Computed values

[r2SCAN] Ti3TaAl8 [Cm] (remark: doubtful: it includes the strain energy of another functional's geometry): heat of formation = -0.44 eV atom⁻¹
[LAK] Sr4Hf2ZrTiO12 [P4/m, no. 83] (remark: doubtful: it includes the strain energy of another functional's geometry): heat of formation = -3.66 eV atom⁻¹
[PBE] Nb4N5 [I4/m, no. 87]: heat of formation = -1.09 eV atom⁻¹
[r2SCAN] Co2Ni2Al3In [I4mm, no. 107] (remark: doubtful: it includes the strain energy of another functional's geometry): heat of formation = -0.38 eV atom⁻¹
[r2SCAN] In3GaSb2P2 [Cmm2]: heat of formation = -0.26 eV atom⁻¹
[PET-OMat-S (machine-learned potential)] La2CeIr9 [R3m]: heat of formation = -0.56 eV atom⁻¹
[LDA] Y2ScAlO6 [R-3, no. 148] (remark: doubtful: it includes the strain energy of another functional's geometry): heat of formation = -3.77 eV atom⁻¹
[PBE] VS2 [P42/mnm, no. 136] (remark: doubtful: it includes the strain energy of another functional's geometry): heat of formation = -0.71 eV atom⁻¹
[PBEsol] In2PBi [R3m, no. 160]: heat of formation = 0.00 eV atom⁻¹
[MACE-MPA-0 (machine-learned potential)] TiSnO4 [Cmmm, no. 65]: heat of formation = -2.48 eV atom⁻¹
[PBEsol] CdZnTe2 [R3m, no. 160]: heat of formation = -0.37 eV atom⁻¹
[PBE] KScSn2O6 [Pmm2]: heat of formation = -1.98 eV atom⁻¹
[PET-OMat-S (machine-learned potential)] MgZnGeSiN4 [P1, no. 1]: heat of formation = -0.73 eV atom⁻¹
[vdW-DF2] MnP-type NiSi [Pnma, no. 62] (remark: doubtful: it includes the strain energy of another functional's geometry): heat of formation = -0.14 eV atom⁻¹; vs observed: formation enthalpy = -85.9 kJ/mol
[PBE] Zr6CN5 [Cmmm, no. 65] (remark: doubtful: it includes the strain energy of another functional's geometry): heat of formation = -1.82 eV atom⁻¹
[PBEsol+D3(BJ)] Ba3SrS6 [Imm2, no. 44]: heat of formation = -2.01 eV atom⁻¹
[MACE-MPA-0 (machine-learned potential)] HSnPO3 [Cc, no. 9] (remark: doubtful: it includes the strain energy of another functional's geometry): heat of formation = -1.64 eV atom⁻¹
[MACE-MPA-0 (machine-learned potential)] Hf3Ge2 [P4/mbm, no. 127]: heat of formation = -0.71 eV atom⁻¹
[r2SCAN+rVV10] α-NaFeO2-type KBiS2 (remark: doubtful: it includes the strain energy of another functional's geometry): heat of formation = -1.00 eV atom⁻¹
[PBE] Ni2GeSi [Pmn21]: heat of formation = -0.40 eV atom⁻¹
[SevenNet-l3i5 (machine-learned potential)] ZnSiPAs [R3m, no. 160]: heat of formation = -0.02 eV atom⁻¹
[PBE] Bi2Te3 [R-3m, no. 166], sheet, 1 layer (remark: doubtful: it includes the strain energy of another functional's geometry): heat of formation = -0.22 eV atom⁻¹
[PBEsol] ZrAs2 [Pnma]: heat of formation = -0.93 eV atom⁻¹
[PET-OMat-S (machine-learned potential)] PdNi3 [P4/mmm, no. 123]: heat of formation = 0.03 eV atom⁻¹